Calculated properties

We ran MACE-MPA-0 (machine-learned potential) on ordered K₀.₅Na₀.₅TaO₃ in No. 225 (-3% biaxial strain parallel to (001)) and found that its energy difference ΔE with respect to the unstrained lattice is 35.14 meV per atom and its mean in-plane stress σ∥ (positive = tensile) is -15.71 GPa.
When Ag₂CdI₄ (silver cadmium iodide) in No. 121 (+1.2% biaxial strain parallel to (100)) is calculated with r²SCAN, the energy difference ΔE with respect to the unstrained lattice is 0.473 meV per atom and the mean in-plane stress σ∥ (positive = tensile) is 0.163 GPa.
When PdPt₂Sb₂ in No. 166 (-1% [11̄00] uniaxial strain) is calculated with PET-OMat-S (machine-learned potential), the energy difference ΔE with respect to the unstrained lattice is 0.270 meV per atom and the stress along the uniaxial loading direction (positive for tension) is -0.460 GPa.
We ran r²SCAN on BaLuO6I in P312 (+3% biaxial strain in the (0001) plane) and found that its energy difference ΔE with respect to the unstrained lattice is 19.72 meV per atom and its mean in-plane stress σ∥ (positive = tensile) is 6.285 GPa.